{"formula": "monoclinic Zn5Au", "sg": "P2_1/m", "case": "(100) face, film 7.7 angstroms in thickness", "xc": "DFT-r2SCAN", "average DOS within approximately ±0.2 eV of the Fermi level [states/eV per atom]": 0.343}
{"formula": "triclinic AgCa2TeO6", "sg": "P1", "case": "neutral tellurium-on-calcium antisite defect (Te_Ca) (site 1 of 2), 30-atom supercell, elemental reference states", "xc": "DFT-r2SCAN", "remark": "doubtful: it includes the strain energy of another functional's geometry", "E_form [eV]": 4.65}
{"formula": "monoclinic In2Sr2O5", "sg": "C2/m", "case": "(100) face, film 9.6 angstroms in thickness", "xc": "DFT-r2SCAN", "E_vac − E_VBM [eV]": 4.14}
{"formula": "tetragonal Pt2SSe", "sg": "P-4m2", "case": "neutral platinum vacancy defect (v_Pt), 32-atom supercell, elemental reference states", "xc": "rev-vdW-DF2", "E_form [eV]": 1.14}
{"formula": "orthorhombic PdSr2Ba3", "sg": "Immm", "case": "(100) face, film 8.7 angstroms in thickness", "xc": "r2SCAN+SOC", "average DOS within approximately ±0.2 eV of the Fermi level [states/eV per atom]": 0.989}
{"formula": "Al2Ti2Hf", "case": "film with its surfaces parallel to the (100) planes, roughly 7 angstroms thick, using the ordered phase's crystallographic axes, outermost aluminum atoms replaced by gallium", "xc": "DFT (LDA)", "calculated E_gap [eV]": 0.00}
{"formula": "tetragonal Mn2ZrB2", "sg": "I4/mmm", "xc": "DFT-r2SCAN", "average DOS within approximately ±0.4 eV of the Fermi level [states/eV per atom]": 0.595, "spin polarisation in the vicinity of the Fermi level [%]": 13.43, "largest single-site spin moment (m_max) [Bohr magnetons]": 2.029}
{"formula": "VGeO4", "sg": "I41md", "case": "(110) surface, 4.4 Å film", "xc": "WC", "remark": "doubtful: it includes the strain energy of another functional's geometry", "γ_surf [J m⁻²]": 1.04}
{"formula": "K3InCl6", "sg": "R-3", "case": "neutral Cl vacancy, 30-atom cell, from the pure elements", "xc": "DFT-HSE06", "remark": "doubtful: it includes the strain energy of another functional's geometry", "E_form [eV]": 2.95}
{"formula": "cubic In2La6N", "sg": "Fm-3m", "xc": "DFT-HSE06", "calculated E_gap [eV]": 0.00}
{"formula": "tetragonal Pd2Ge", "sg": "I4/mmm", "case": "neutral germanium vacancy defect (v_Ge), calculated in a cell of 24 atoms", "xc": "DFT-r2SCAN", "average DOS within approximately ±0.4 eV of the Fermi level [states/eV per atom]": 0.314}
{"formula": "Ba2NH", "sg": "R3m", "case": "P substituting for N, 1 in 7", "xc": "MACE-MPA-0 (machine-learned potential)", "substitution energy E_sub [eV]": -0.60}